First-principles data

1. AlB2-type TaB2, -3% equibiaxial strain in (11-20): DFT-PBEsol strain perpendicular to the (11-20) plane 1.876 %
2. B2AsSb (R3m), +1.5% equibiaxial strain in (11-20): DFT-PBEsol strain perpendicular to the (11-20) plane -0.484 %
3. WC-type NbN, -2% equibiaxial strain in (11-20): DFT-PBEsol strain perpendicular to the (11-20) plane 1.384 %
4. YGaN2 (P3m1), -1.5% biaxial strain in the (11-20) plane: DFT-PBEsol strain perpendicular to the (11-20) plane 1.727 %
5. Al3NP2 (P3m1), +0.8% equibiaxial strain in (11-20): DFT (r2SCAN) strain perpendicular to the (11-20) plane -0.566 %
6. AlBP2 (R3m), -1.5% equibiaxial strain in (11-20): DFT-PBEsol strain perpendicular to the (11-20) plane 0.834 %
7. Ca2PI (R-3m), -2.4% equibiaxial strain in (11-20): DFT-PBEsol strain perpendicular to the (11-20) plane 1.400 %
8. wurtzite ZnS (P63mc), -3% biaxial strain in the (11-20) plane: DFT-PBEsol strain perpendicular to the (11-20) plane 2.988 %
9. Ge5Si (P3m1), +0.75% equibiaxial strain in (11-20): DFT-PBEsol strain perpendicular to the (11-20) plane -0.341 %
10. T2-MgAl2C2, -0.8% equibiaxial strain in (11-20): DFT-PBEsol strain perpendicular to the (11-20) plane 0.339 %
11. AlB2-type NbB2 (P6/mmm), +1% equibiaxial strain in (11-20): DFT-PBEsol strain perpendicular to the (11-20) plane -0.502 %
12. δ-AuSn (P63/mmc), +1% equibiaxial strain in (11-20): DFT-PBEsol strain perpendicular to the (11-20) plane -1.529 %